Calculated properties

According to HISS + one-dimensional multiphonon theory with HSE06 coupling, the Ni_Zr defect in baddeleyite (zirconia) (M_tot = 1 μ_B at q = +1, M_tot = 2 μ_B at q = 0) (remark: the same atoms are lower as another defect; a lower electronic state was found; the host also self-traps holes; such values missed their lab check badly, and real capture can be far faster) has a direct multiphonon capture cross-section at 300 K (hole capture at charge 0) of 4.1e-16 cm².

At the r2SCAN+rVV10 level, ZrCl4 adsorbed on bare zinc-blende ZnS(110) (coverage 0.82 per nm², intact) shows a deformation energy of the surface of 0.48 eV, a deformation energy of the adsorbate of 1.10 eV, an interaction energy of the deformed adsorbate and surface of -2.94 eV, a nonlocal dispersion term of the adsorption energy of -0.44 eV, a zero-point energy change on adsorption of 0.02 eV and a highest harmonic wavenumber of the adsorbate of 394 cm-1.

According to PBEsol ΔSCF on r2SCAN+rVV10 geometries, a Ga atom (bonded to 3 C, and to N of the surface) of intact adsorbed GaMe3 on AlN(10-10) with coadsorbed NH2 and H, one on each first-layer Al and N atom, respectively (adsorbed at an areal density of 1.08/nm²) (remark: not checked against measurements) has a core-level Ga 2p3/2 binding-energy shift (relative to Ga bonded to 3 C in gaseous GaMe3) of -2.97 eV.

According to DD-PBE0 on HSE06 geometries, the Mn_Ga defect in gallium phosphide (GaP) (charge 0, spin 2, about C3v symmetry, nucleus: Ga with 4 P at 2.36 to 2.37 Å, 3.82 Å from the atom with the most spin, mean of 3 alike) has a net spin on the atom (in its Voronoi cell) of 0.004 electrons.

According to r2SCAN meta-GGA, N_O in amorphous Ga-Zn oxide (Ga:Zn = 1:1) (O position with first-shell Ga at 1.85, 1.89 Å and Zn at 1.97 Å in the undefected host, EF at the CB minimum, (1/2)N2 and (1/2)O2 as energy references) (remark: a learned potential made the glass; not checked against measurements, and a related check on crystals missed; one site in one model; includes a lasting rearrangement of the glass) has a formation energy (charge -1) of 3.27 eV.

At the r2SCAN meta-GGA level, an In atom (with a share of the trapped electrons; neighbours O at 2.16, 2.23, 2.25, 2.41 and 2.43 Å; nearest metal Zn at 2.91 Å; 1.75 Å from the defect) at an O vacancy holding one H (charge -1; as H on metal; the missing O was bonded to 3 In; nearest metals In at 1.7 Å, In at 1.7 Å, In at 2.2 Å, Zn at 3.1 Å and Zn at 3.3 Å) in low-density amorphous structure of InGaZnO4 at 4.75 grams per cubic centimetre (remark: not checked against measurements; a learned potential made the glass; it may ionize in a larger cell; metals trap two of the electrons, and in HSE06 such forms are almost never as stable as charge +1; without the cell's charged background, about 0.2 eV higher per unit of positive charge; with the core hole its sign may differ) shows an initial-state In 1s binding-energy shift (relative to its element's mean in the defect-free film) of 0.08 eV and an initial-state In 1s binding-energy shift (relative to the same atom without the defect) of 0.19 eV.

According to rev-vdW-DF2, surface-bound CO on aluminum-terminated Ni2Al3(10-11) (remark: this method missed its lab check) has an adsorption energy (negative if bound) of -1.40 eV and a formation energy (against CH4(g), H2O(g) and H2(g)) of 1.35 eV.

At the transition-state theory on r2SCAN+rVV10 level, one adsorbed Cr atom on an Rh(100) substrate (remark: this method missed its lab check on barriers; the program warned about an electronic state; functionals disagree on its spin) shows a rate per path of hopping in the easiest direction (25 °C) of 85 s⁻¹, a rate per path of hopping in the easiest direction (100 °C) of 12000 s⁻¹, a rate per path of hopping in the easiest direction (250 °C) of 3.2e+06 s⁻¹ and a rate per path of hopping in the easiest direction (400 °C) of 7.2e+07 s⁻¹.

According to HSE06 hybrid DFT, the Va_Se defect in zinc selenide (ZnSe) (M_tot = 0 μ_B at q = +2, M_tot = 1 μ_B at q = +1) (remark: one charge is never the lowest (negative U)) has a mass-weighted displacement ΔQ between the charge states (+2/+1) of 8.21 amu^½ Å and a largest displacement of an atom between the charge states (+2/+1) of 0.75 Å.

At the DD-r2SCAN level, the (Va_O + H_i) complex in HZO (HfZrO4) (space group Pc, No. 7) (at an O site coordinated by 2 Hf and 2 Zr (mean distance 2.19 Å), magnetic moment 1 μB in charge state 0 and 0 μB in charge state -1, metastable configuration in charge state 0) (remark: one charge is never the lowest (negative U); such values missed their lab check) shows a vertical emission energy if radiative (electron capture at charge 0) of 0.19 eV and a vertical photoionization energy (electron release from charge -1) of 2.24 eV.

At the harmonic transition-state theory on r2SCAN+rVV10//rev-vdW-DF2 level, the reaction (CH3)2NNH2* → N(CH3)2* + NH2* on Mo(110) precovered with 1.1 PhMe per nm² (slab cell with a surface area of 1.75 nm²) (remark: the same calculation in rev-vdW-DF2 missed its lab check on clean surfaces' barriers; may be too fast, as any rise to the separated fragments isn't counted) shows a log10 of the forward rate constant in s⁻¹ (200 °C) of 9.8, a log10 of the forward rate constant in s⁻¹ (300 °C) of 10.4 and a log10 of the forward rate constant in s⁻¹ (400 °C) of 10.9.

At the CCSD(T)//ωB97X-D3(BJ) level, the gas-phase dissociative electron attachment e⁻ + GaMe2(tBu) → GaMe(tBu)⁻ + CH3 (remark: not checked against measurements) shows a thermochemical threshold energy at 0 K of 2.02 eV.

At the r2SCAN meta-GGA level, the (N_O + Va_Al) complex in rhombohedral perovskite lanthanum aluminate (charge +1, C1 symmetry, local vibrational mode: the 2nd highest of 2, an asymmetric O-N-O stretch) (remark: its lab check passed, but had no case like this) shows a harmonic wavenumber of 870 cm-1, a harmonic wavenumber (¹⁵N in place of ¹⁴N at the defect's N) of 854 cm-1 and a harmonic wavenumber (¹⁸O in place of ¹⁶O at an O 1.38 Å from the defect's N) of 857 cm-1.

According to DFT (PBEsol), N at the Σ5 (001) twist grain boundary in fcc Ir (one solute atom per 0.74 nm²) (remark: the same calculation in r2SCAN missed its lab check) has a segregation energy from an interstitial site in bulk Ir (negative if bound) (most stable site) of -1.70 eV.

At the G0W0@ωB97X-D3(BJ)//ωB97X-D3(BJ) level, gaseous MoCl3(NCMe)2 (name: bis(acetonitrile)trichloromolybdenum) (remark: not checked against measurements) shows a binding energy of occupied level 13 (counted from the highest, with levels of like energy grouped) of 12.2 eV, a binding energy of occupied level 14 (counted from the highest, with levels of like energy grouped) of 13.8 eV, a binding energy of occupied level 15 (counted from the highest, with levels of like energy grouped) of 15.5 eV, a binding energy of occupied level 16 (counted from the highest, with levels of like energy grouped) of 16.7 eV, a binding energy of occupied level 17 (counted from the highest, with levels of like energy grouped) of 16.9 eV and a binding energy of occupied level 18 (counted from the highest, with levels of like energy grouped) of 18.4 eV.

At the r2SCAN+rVV10 level, a vacuum-separated HfO2 (010) slab containing 6 cation planes and constructed from the non-centrosymmetric orthorhombic structure (space group Pca2_1) (polar axis: c, adsorbed NH3: 1 per face, cell area: 26 Å²) (remark: not checked against measurements) shows a surface stress along the cell's 5.04 Å edge (positive if tensile) of -2.15 N/m, a surface stress perpendicular to the cell's 5.04 Å edge (positive if tensile) of 0.77 N/m and a magnitude of the shear surface stress along the cell's 5.04 Å edge of 0.58 N/m.

At the r2SCAN meta-GGA level, near-interface Cu_In in an a-HfO2/a-In3GaZn2O8 stack (0.6 Å into the amorphous In3GaZn2O8 from interface 2, at a site bonded to 6 O, Fermi level at the VBM of amorphous In3GaZn2O8, against fcc Cu and tetragonal In) (remark: one site in one model; includes a wider rearrangement of the stack; a broken-symmetry spin state; not checked against measurements) shows a formation energy (charge +2) of 3.85 eV.

According to r2SCAN ΔSCF on r2SCAN+rVV10 geometries, a C atom (in C4H10AlO3; bonded to 2 H, O and C) of the adsorbed product of the step O-AlEt2* + O3 → O-AlEt(CH2CH2-OOOH)* (earlier: AlEt3 monomer binds at O-H and loses Et as C2H6) on α-cristobalite SiO2(101) slab with single (Q3) silanols at a coverage of 4.9 nm⁻² (adsorbed at an areal density of 0.61/nm²) (remark: its lab check passed, but had no case like this; the product may have lower forms) has a core-level C 1s binding energy (from the vacuum level of the adsorbate-free surface, calibrated to one measured line) of 291.58 eV.

At the CCSD(T)//ωB97X-D3(BJ) level, the gas-phase reaction Si(OCH3)4 + CH3SH → Si(OCH3)3(SCH3) + CH3OH shows a reaction enthalpy at 298 K of 59.0 kJ/mol.

According to r2SCAN ΔSCF on r2SCAN+rVV10 geometries, a surface Ru atom (bonded to 6 Al and 4 Ru, and to Pt of the adsorbate; level with the adsorbate-free surface's top heavy atom) beside intact adsorbed Pt(MeCp)Me3 on clean (110)-oriented RuAl surface (adsorbed at an areal density of 1.00/nm²) (remark: its lab check passed, but had no case like this; partly dissociated, with a bond stretched by over 18%; its calibration, in a metal, may not carry over; at best metastable, as a reacted form is lower) has a core-level Ru 3d5/2 binding energy (from the Fermi level, calibrated to one measured line) of 278.75 eV.

At the RPBE on r2SCAN geometries level, amorphous TaN with one added Mg atom (seeded in the largest open-volume sites and relaxed, site-averaged) (remark: not checked against measurements; a learned potential made the glass; an estimate, as the glass settled further at some sites) shows a solution energy (against bulk Mg) of 0.55 eV.

According to LDA on r2SCAN+rVV10 geometries, an orthorhombic (Pca2_1) ZrO2(001) ferroelectric capacitor with Ti-terminated TiN(111) electrodes at zero bias (8 cation planes thick, rock-salt TiN strained to fit the film, abrupt single-domain model, polarization counted from cubic fluorite, with 1/2 O added for each outermost cation at its top interface) (remark: not checked against measurements; a band edge is near the Fermi level in r2SCAN+rVV10, so carriers may spill into the film; electrons in the film probably pin an interface's barrier; such voltages were far off in lab checks, mostly with the wrong sign) has a built-in voltage (top electron barrier minus bottom, at zero displacement field) of -0.12 V.

At the HSE06 on r2SCAN geometries level, an O atom (bonded to 3 Ga; 3.05 Å from the defect) at an O vacancy holding one H (charge +1; as H on metal; the missing O was bonded to 1 In, 1 Ga and 2 Zn; nearest metals Zn at 1.9 Å, Zn at 2.0 Å, Ga at 2.4 Å, In at 2.4 Å and Zn at 2.9 Å) in amorphous In-Ga-Zn oxide (In:Ga:Zn = 1:3:6) (remark: such values missed their lab check; a learned potential made the glass) shows a quadrupole coupling C_Q of ¹⁷O of 4.97 MHz.

At the r2SCAN meta-GGA level, a Zn atom (neighbours O at 1.92, 2.02 and 2.04 Å; H at 1.63 Å; nearest metal Zn at 2.91 Å; 1.63 Å from the defect) at interstitial H (charge -1; as H on metal; nearest metals Zn at 1.6 Å, Zn at 1.9 Å, In at 2.0 Å, Zn at 2.2 Å and In at 3.4 Å) in amorphous multicomponent oxide with In, Ga and Zn cations in a mole ratio of 5:1:6 (remark: such values missed their lab check; a learned potential made the glass; usually not the lowest form at this charge; the sign means little, as η is near 1) shows a quadrupole coupling C_Q of ⁶⁷Zn of 25.9 MHz and a field-gradient asymmetry η of 0.94.

According to LDA + Kubo-Greenwood on PBEsol geometries, randomly placed Mg atoms on Al sites in Al (space group Fm-3m) (12.0 per 100 lattice sites, atoms at rest, averaged over directions) has a residual resistivity of 4.4 μΩ cm and a residual resistivity per defect concentration of 0.37 μΩ cm per % of sites.

According to r2SCAN+rVV10 on r2SCAN geometries, one impact of a neutral 25 eV Kr atom on bare (100)-oriented TiN surface (at normal incidence, lateral offsets 1.08 Å from N at the top and 1.12 Å from Ti 0.2 Å down from the top, surface at 0 K, at F_max on the projectile) (remark: not checked against measurements; one trajectory, not a mean) has a potential energy (relative to the slab at rest and the projectile far away) of 11.85 eV.

According to PW6B95-D3(BJ)//ωB97X-D3(BJ), the reactant complex of the gas-phase ligand exchange GeH2Cl2 + AlH3 → GeH3Cl + AlH2Cl (singlet) (remark: not checked against measurements) has an enthalpy at 298 K relative to the separated reactants of -45.2 kJ/mol.

At the r2SCAN meta-GGA level, a Ga atom (neighbours O at 1.82, 1.83, 1.85 and 1.88 Å; nearest metal Zn at 2.76 Å; 3.68 Å from the defect) at interstitial H (charge +1; as a hydroxyl; nearest metals Ga at 2.4 Å, Ga at 2.4 Å, Zn at 2.4 Å, Ga at 2.8 Å and Zn at 3.1 Å) in amorphous multicomponent oxide with In, Ga and Zn cations in a mole ratio of 1:4:1 (remark: such values missed their lab check; a learned potential made the glass) shows a quadrupole coupling C_Q of ⁷¹Ga of 13.4 MHz and a field-gradient asymmetry η of 0.81.

According to PBE0-D3(BJ)//ωB97X-D3(BJ), the gas-phase dissociative electron attachment e⁻ + NbCl5(NHMe2) → NbCl4(NHMe2)⁻ + Cl (remark: not checked against measurements) has a thermochemical threshold energy at 0 K of 0.71 eV.

At the r2SCAN+rVV10 level, the ligand transfer F* + GaCl3 → Cl* + GaFCl2, which hands Cl to a top Hf atom (originally bonded to 6 F) on (100)-oriented HfF4 surface (1.52 nm² slab cell) shows a Cl-Hf distance at the transition state (a bond that the reaction forms) of 2.43 Å, a Ga-F distance at the transition state (a bond that the reaction forms) of 1.90 Å, a Ga-Cl distance at the transition state (a bond that the reaction breaks) of 2.70 Å, a F-Hf distance at the transition state (a bond that the reaction breaks) of 2.13 Å and a lower bound on the transition state's imaginary frequency of 69 cm-1.

At the ωB97X-D3(BJ) level, the gas-phase protolysis TaCl5 + CH3SH → Ta(CH3S)Cl4 + HCl shows a Ta-S distance (new bond in the first product) of 2.34 Å, a Ta-S Mayer bond order (new bond in the first product) of 1.32, a Hirshfeld charge on the Ta in the first product of 0.55 e, a H-Cl distance (new bond in the second product) of 1.28 Å and a H-Cl Mayer bond order (new bond in the second product) of 0.99.

At the PBE0-D3(BJ)//ωB97X-D3(BJ) level, the product complex of the gas-phase abstraction Ru(C6H6)(chd) + F → Ru(cyclo[CH2CHCHCHCHCH])(C6H6) + HF (doublet; chd: 1,3-cyclohexadiene) (remark: not checked against measurements) shows an enthalpy at 298 K relative to the separated reactants of -232.0 kJ/mol.